Calculated properties

Within SevenNet-l3i5 (machine-learned potential), Zn₃AlGaO₆ (space group Pm) is found to have a bulk modulus of 161 GPa. Within DFT (PBE), HfLiGa (space group P6̄m2) is found to have a volume of 17.3 Å³ per atom.